Calculations on a nearest-neighbor H(i)–B(Si) pair in 4H-silicon carbide (in its lowest form at each charge) with r²SCAN (remark: not checked against measurements) yield a minimum principal component of the elastic dipole tensor for q = 0 (positive = expansive) of -8.0 eV, a middle principal value of the elastic dipole tensor Pij at q = 0 (positive = expands the crystal) of -8.0 eV and a P1 in the 0 charge state (elastic dipole principal values ordered P1 ≥ P2 ≥ P3, positive for dilatation of the crystal) of 10.0 eV.

Calculations on an isolated pair of neutral Ta and Re atoms (lowest electronic state found) with scalar-relativistic r2SCAN yield an energy of the next electron configuration found above the lowest at 1.6 Å separation of 0.83 eV and an energy of the next electron configuration found above the lowest at 2 Å separation of 0.30 eV.